Crystal, Symmetry, System, experimental value, Functional, Formation enthalpy [eV per atom]
RhSbTe, "P21/c, #14", -, -, DFT (r2SCAN), -0.56
LuHS, "P-6m2, #187", -, -, DFT (r2SCAN), -1.70
SrS4, C2, -, -, DFT (r2SCAN), -0.86
SrPtO3, "Cmcm, #63", -, -, DFT (r2SCAN), -1.72
LiSn, "P4/mmm, #123", -, "LiSn (ζ): formation enthalpy -70.2 kJ/mol, or -0.364 eV/atom", DFT (r2SCAN), -0.33
LiZnIn, "P63/mmc, #194", -, -, DFT (r2SCAN), -0.21
RbBa2Nb3O10, "P4/mmm, #123", -, -, DFT (r2SCAN), -3.04
NaRuO2, "C2/m, #12", -, -, DFT (r2SCAN), -1.31
β-PdBi2, -, -, -, DFT (r2SCAN), -0.15
YFeSi2, "P21/m, #11", NM calculation, -, DFT (r2SCAN), -0.62
TiNbCu, "I4mm, #107", -, -, r2SCAN+rVV10, -0.01
Ba2AgGa, Amm2, -, -, DFT (r2SCAN), -0.32